{"formula": "amorphous SiO2 with 4.1 OH per nm²", "case": "reaction O-[C3H9Si]* + TaCl5 → O-TaCl4* + [C3H9Si]Cl at a full inhibitor layer of (dimethylamino)trimethylsilane (bound by SiMe3(NMe2) + H* → SiC3H9* + C2H7N; 2.8 per nm²), 1.45 nm² cell", "xc": "ωB97M-V//r²SCAN+rVV10", "remark": "not checked against measurements; an unconfirmed saddle; one patch of a glass that a learned potential made; the slab has a lower form", "TS energy relative to separated reactants [eV]": 0.78, "ETS − EIS, with the adsorbed state as initial state (IS) [eV]": 1.40}